Compound, Space group, Case, Functional, IP [eV]
B1 Br3 Cl2 Sc4, C2/m, "(010) slab, 3.6 Å thin film", r²SCAN+SOC, 3.1
hexagonal beryllium nitride, -, "(101̄0) slab, 9.8 Å thin film", BLYP, 4.8